First-principles data

We ran PBE on Pb2Si3C5 (No. 5) and found that its computed E_gap is 1.66 eV.
We ran HSE06 on ordered NaBr0.75Cl0.25 (No. 221) (at 0.5 gigapascals) and found that its computed E_gap is 5.58 eV.
We ran B3LYP on GeSi3C3Sn (Cm) (+3% uniaxial strain along [100], other dimensions held) and found that its computed E_gap is 1.34 eV.
When NiIr (P4/mmm) is calculated with MS2, the computed E_gap is 0.00 eV.
When elpasolite AlNaK2F6 is calculated with PBE+D3, the computed E_gap is 6.94 eV.
When GaInPAs (No. 25) is calculated with PBEsol+D3 (remark: doubtful: the gap is so narrow that the bands may be crossed or inverted), the computed E_gap is 0.03 eV.
We ran PBE0@PBE on CsSnI2Br perovskite (P4/mmm) (Pmmm order) and found that its computed E_gap is 1.28 eV. In experiments on CsSnI2Br (phase not stated), the optical gap is 1.37 eV (Tauc plot).
We ran PBEsol on Ca2PH (P-6m2) (at 6 GPa) and found that its computed E_gap is 1.30 eV.